compound	system	theory	remark	result
a free-standing (10-10) film of 6 cation layers cut from wurtzite (P63mc) AlN	3×2 cell, bare	one-shot HSE06 on r2SCAN+rVV10 orbitals and geometries	not checked against measurements; the k-mesh can miss a band edge	E_vac − E_VBM averaged over both surfaces 6.46 eV; E_ea averaged over the two sides 2.48 eV; theoretical E_g (counting any surface states) 4.0 eV
antipolar o-HfO2 (100) film (Pbca, freestanding, 6 cation layers thick)	indexed on a 10.0 × 5.2 × 5.0 Å cell, with 2 × (O added as a peroxide) on each face per 26 Å² cell	HSE06 on r2SCAN+rVV10 geometries	this method missed its lab check; the k-mesh can miss a band edge	ionization energy from the bulk VBM at the surface with the higher vacuum level 10.63 eV; IP (bulk VBM, lower-vacuum-level side) 9.17 eV
free-standing (-111) slab of monoclinic (P21/c) Hf0.5Zr0.5O2 with 5 cation layers	Hf and Zr in alternate planes, with 2 × (O replaced by 2 F) on each face per 44 Å² cell	r2SCAN+rVV10	the same calculation in HSE06 missed its lab check; the k-mesh can miss a band edge	ionization energy from the bulk VBM at the surface with the higher vacuum level 9.14 eV; IP (bulk VBM, lower-vacuum-level side) 8.27 eV
free-standing fluorite-type CeO2 (Fm-3m) nanosheet with (110) faces and 8 cation layers	at -2% biaxial strain, bare	r2SCAN+rVV10	not checked against measurements; the k-mesh can miss a band edge	E_vac − E_VBM averaged over both surfaces 5.01 eV; E_ea averaged over the two sides 3.18 eV; theoretical E_g (counting any surface states) 1.8 eV